When MnRbSe2 [I-4m2, No. 119] is calculated with SCAN, the magnetic moment is 1.00 μ_B/atom. We ran optB86b-vdW on Mn2MoB4 [Immm, No. 71] and found that its magnetic moment is 0.50 μ_B/atom. We ran r2SCAN meta-GGA on hexagonal Mn3Ge (uniaxial ε_[0001] = +1.5%, ε⊥ = 0) and found that its magnetic moment is 2.65 μ_B/atom. In experiments on unstrained Mn3Ge (D0_22, I4/mmm), the saturation moment per atom is 0.23 μB (298 K, composition Mn3.4Ge). When Cu7Ni5 [P3m1, No. 156] (under 1.5 GPa) is calculated with r2SCAN meta-GGA, the magnetic moment is 0.19 μ_B/atom. When Co5CuTi6 [Cmmm] is calculated with DFT (PBEsol), the magnetic moment is 0.24 μ_B/atom. When Bi2NiGd [P4/nmm, No. 129] is calculated with PBEsol+SOC, the magnetic moment is 1.73 μ_B/atom. When MnV2Te4 [Cm] is calculated with BEEF-vdW, the magnetic moment is 0.48 μ_B/atom. We ran r2SCAN+rVV10 on Al6NiIrCo4 [P4mm, No. 99] (remark: doubtful) and found that its magnetic moment is 0.09 μ_B/atom. We ran HSE06 hybrid DFT on NiCsO2 [Cmcm, No. 63] (ferromagnetic order) and found that its magnetic moment is 0.25 μ_B/atom. When HfZrVTe6 [Cm] (spins alternating (001) planes) is calculated with rVV10, the magnetic moment is 0.00 μ_B/atom. When Cr3BaO4 [Cmmm, No. 65] (at the lattice parameters of BaMn3O4) is calculated with DFT (PBEsol), the magnetic moment is 1.30 μ_B/atom. We ran HSE06 hybrid DFT on stannite-type InMn2CuSe4 (under uniaxial strain of -1% in the [110] direction) and found that its magnetic moment is 0.00 μ_B/atom.